First-principles data

At the r2SCAN+rVV10 level, Sc2TiLaO6 in R3, no. 146 shows a magnetic moment of 0.10 μB per atom.